Calculated properties

LuCrAsS [P4/nmm]
functional: PET-OMat-S (machine-learned potential)
remark: doubtful: it relaxed to a cell whose proportions differ from the given one's by over 8%
volume: 20.1 Å^3/atom

ordered Ga0.5Al1.5O3 [Cm], ε_biax = -1% in the (100) plane
functional: DFT (PBE)
first-shell Ga bond distance (max.): 2.069 Å
out-of-plane strain ε_⊥ for the (100) orientation: 1.113 %